DFT results

antimony replacing silicon at site 4 (surrounded by 2 Hf and 4 Si) in atomic plane 2 of sample 3 of an amorphous Hf0.50Si0.50 contact on silicon by PET-MAD (a learned potential, unrelaxed) => segregation energy from the bulk 0.301 eV
a-Ti0.50(Si,Ge)0.50/Si0.5Ge0.5 interface (wide sample 9) with one Si atom on the amorphous side (site 15, surrounded by 5 Ti and 2 Ge) replaced by Se by r2SCAN (VASP, relaxed) => segregation energy from the bulk -2.37 eV, shift of the electron barrier -0.0323 eV, volume added by the dopant 4.86 Å³